{"formula": "short-circuited W(110)/Pca2_1-Hf₀.₅Zr₀.₅O₂(001)/W(110) heterostructure", "case": "8 cation planes thick, ordered alloy, bcc W strained to fit the film, abrupt single-domain model, polarization counted from cubic fluorite, with 1/2 O removed for each outermost cation at its top interface, polarized away from the top interface", "xc": "r2SCAN+rVV10", "remark": "not checked against measurements", "out-of-plane polarization in the film's middle as a share of the bulk's [%]": 107}
{"formula": "amorphous In-Ga oxide (In:Ga = 1:5)", "case": "Ga atom (neighbours O at 1.80, 1.83, 1.93 and 1.96 Å; nearest metal Ga at 2.91 Å; 2.04 Å from the defect) at an O vacancy (charge +2; the missing O was bonded to 3 Ga; nearest metals Ga at 2.0 Å, Ga at 2.2 Å, Ga at 2.3 Å, Ga at 3.2 Å and Ga at 3.9 Å)", "xc": "HSE06 ΔSCF on r2SCAN geometries", "remark": "not checked against measurements; a learned potential made the glass; without the cell's charged background, about 0.2 eV higher per unit of positive charge", "core-level Ga 2p binding-energy shift (relative to its element's mean in the defect-free film) [eV]": 0.68}
{"formula": "the aqueous cleavage of the Sb-O bond of Sb(OH)2-OSb(OH)2 (a cluster model of the native oxide of a III-V compound of Sb) by H2O2 (keeping its O-O bond)", "case": "3 further explicit waters, etchant at 1 mol/L, associative path", "xc": "ωB97M-V/SMD//B3LYP-D4", "remark": "this method missed its lab check", "electronic energy of the reactant complex relative to the separated reactants [kJ/mol]": -47.4, "electronic energy of the first transition state relative to the separated reactants (Sb-O forms and 2 H transfers) [kJ/mol]": 13.8, "electronic energy of the intermediate relative to the separated reactants (adduct) [kJ/mol]": -31.2, "electronic energy of the product complex relative to the separated reactants [kJ/mol]": -26.4}
{"formula": "CH₂CH* dissociation to CH₂C* + H* over the hexagonal MoSi₂(101̄1) surface with Si termination", "xc": "rev-vdW-DF2", "remark": "this method missed its lab check", "activation barrier from the adsorbed reactant [eV]": 1.12}
{"formula": "the reaction Al(CH3CH(CH2)CH3)2(EtCp)* → Al(CH3CH(CH2)CH3)(EtCp)* + CH3CH(CH2)CH3* on Al/Ir-terminated IrAl(110)", "xc": "RPBE//rev-vdW-DF2", "remark": "only an estimate, as no saddle converged", "activation barrier from the adsorbed reactant [eV]": 0.45, "energy of the transition state relative to the gas-phase reactant [eV]": -0.06}
{"formula": "MoO₂Cl(ads) on β-Mo₂N(001) (Mo/N-term.)", "xc": "rev-vdW-DF2", "remark": "this method missed its lab check on binding energies", "harmonic free energy of adsorption at 10 Pa (200 °C) [eV]": -3.89, "harmonic free energy of adsorption at 10 Pa (300 °C) [eV]": -3.58, "harmonic free energy of adsorption at 10 Pa (400 °C) [eV]": -3.28}
{"formula": "diamond cubic Si", "sg": "Fd-3m", "case": "interstitial Mo, neutral", "xc": "PBEsol", "remark": "from a small supercell, whose images affect the defect strongly", "distance from Mo to Si (the 4 nearest Si) [Å]": 2.45, "stretching force constant between Mo and Si (the 4 nearest Si) [eV/Å²]": 5.8, "distance from Mo to Si (the 5th to 10th nearest Si) [Å]": 2.73, "stretching force constant between Mo and Si (the 5th to 10th nearest Si) [eV/Å²]": 2.7}
{"formula": "one Zn atom on free-standing monolayer 1H-MoS2 with a 21.8° tilt boundary of pentagons and heptagons, with S-S bonds", "xc": "rev-vdW-DF2 on r2SCAN+rVV10 geometries", "remark": "the same calculation in r2SCAN+rVV10 missed its lab check; the saddle is unconfirmed", "energy relative to the free atom (at the transition state for passing through) [eV]": 0.37, "energy relative to an adatom on the pristine sheet (at the transition state for passing through) [eV]": 0.53}
{"formula": "gas-phase dissociative ionization e⁻ + SnMeCl3 → SnMeCl2 + Cl⁺ + 2 e⁻", "xc": "CCSD(T)//ωB97X-D3(BJ)", "remark": "not checked against measurements", "thermochemical threshold energy at 0 K [eV]": 16.71}
{"formula": "zinc(II) oxide", "case": "point defect Mg_Zn, zero net charge", "xc": "r2SCAN", "on-site force constant of Mg (softest direction) [eV/Å²]": 13.2, "on-site force constant of Mg (intermediate direction) [eV/Å²]": 14.1, "on-site force constant of Mg (stiffest direction) [eV/Å²]": 14.1}
{"formula": "NiAl", "sg": "Pm-3m", "case": "Hf on Ni's site, rich limits set by the pure elements or spontaneous vacancies, ignoring other compounds", "xc": "optB86b-vdW on r2SCAN geometries", "remark": "not checked against measurements", "solution energy (Ni-rich, Hf from bulk Hf) [eV]": 2.73, "solution energy (Al-rich, Hf from bulk Hf) [eV]": 1.67}
{"formula": "the gas-phase dissociation SiMe3Cl → SiMe3 + Cl", "xc": "CCSD(T)//ωB97X-D3(BJ)", "remark": "not checked against measurements", "bond dissociation energy at 0 K [eV]": 5.04}